First-principles data

tetragonal MgMn2N2 (space group I4/mmm) by r2SCAN => volume per atom 11.2 Å³/atom
monoclinic Li5Ni3O8 (space group Cm) by HSE06 => volume per atom 7.9 Å³/atom